[r²SCAN+rVV10] Cl:Si(111) surface, reaction GeCl2(g) + Cl* → GeCl3* (insertion in a surface bond) at a surface Si atom, computational cell spanning 1.15 nm^2: zero-point correction to the activation barrier (from the adsorbed state) = 0.01 eV, zero-point correction to the transition-state energy (relative to the separated reactants) = 0.01 eV, zero-point correction to the adsorption energy before reaction = 0.01 eV, zero-point correction to the reaction energy (from the separated reactants to the product) = 0.04 eV
[r2SCAN] CoSi2 (space group Fm-3m, cubic), aluminum replacing cobalt (AlCo) (remark: not checked against measurements): solution energy (against bulk Al and bulk Co) = 2.26 eV
[HSEsol] Si2N2O (space group Cmc21), Zn on Si's site, in its lowest form at each charge (remark: the supercell may bias an open shell's anisotropy; not checked against measurements): lowest principal value of the elastic dipole (positive if it expands the crystal) (charge 0) = 3.3 eV, middle principal value of the elastic dipole (positive if it expands the crystal) (charge 0) = 9.4 eV, highest principal value of the elastic dipole (positive if it expands the crystal) (charge 0) = 10.2 eV
[PBE0-D3(BJ)] gaseous [YCl3]2: shortest Y-Cl distance (centre to ligand) = 2.419 Å, longest Y-Cl distance (centre to ligand) = 2.630 Å, intrinsic atomic orbital charge on the central Y = 1.18 e, Bader charge on the central Y = 2.13 e, distance between the two central atoms = 3.898 Å
[HSE06] rhombohedral MoS2, hafnium replacing molybdenum (HfMo), using elemental reference phases for the atomic chemical potentials (remark: a hybrid suits this metal reservoir poorly; not checked against measurements): formation energy with Fermi level in mid gap = -1.20 eV, most stable charge with Fermi level in mid gap = -2 e, formation energy with Fermi level at valence band top (charge -1) = -0.41 eV, formation energy with Fermi level at valence band top (charge -2) = 0.14 eV
[rev-vdW-DF2] reaction 3 MoO2Br2(g) + 4 H2(g) → Mo(s) + 2 MoOBr3(g) + 4 H2O(g) (remark: this method missed its lab check, putting depositions too far uphill): electronic reaction energy = 0.52 eV, reaction free energy with each gas at 1 bar (200 °C) = 1.36 eV, reaction free energy with each gas at 1 bar (300 °C) = 1.38 eV, reaction free energy with each gas at 1 bar (400 °C) = 1.41 eV
[rev-vdW-DF2 on r²SCAN+rVV10 geometries] amorphous SiOC (9 at.% C, no H, modeled as Si42C10O64), one H2 molecule, at the migration bottleneck of one glass model, inside a ring with 6 Si, 1 C and 5 O members, centred 1.72 Å from the nearest atom before gas insertion, tightest contact 2.18 Å from guest H to host O (remark: not checked against measurements; the glass is a bond-switching model): barrier to permeation (highest point of the easiest path through the glass, relative to the free gas) = 1.07 eV, barrier to diffusion (highest point of the easiest path through the glass, relative to the lowest site) = 1.21 eV
[rev-vdW-DF2] substitutional F on one Si site 4.4 Å below the Si-terminated (112) surface of tetragonal MoSi2: height of F above the clean surface's top atoms = -4.11 Å, displacement of F from the lattice site = 0.51 Å, distance from F to the nearest Mo = 2.15 Å, distance from F to the nearest Si = 2.48 Å, Bader charge of F = -0.77 e, largest displacement of a host atom = 0.23 Å